First-principles data

crystal	system	theory	remark	silicon 2p core-electron binding energy relative to its average inside the Si with the defect absent [eV]
HfO2 on SiO2/Si(001)	Si atom (bonded to 3 O at 1.66 to 1.69 Å and 1 Hf at 2.75 Å; 1.5 Å from the defect's centre; 0.9 Å into the amorphous SiO2 from the SiO2/HfO2 interface nearest the channel's upper face) at an O vacancy (charge 0; 0.5 Å into the amorphous SiO2 from the SiO2/HfO2 interface nearest the channel's upper face) in a stack	HSE06 ΔSCF	atoms' shifts narrowly missed their lab check; one small model of the interface; the frozen core made Si's shifts 12% too large in test molecules; includes this model's interface dipole	1.63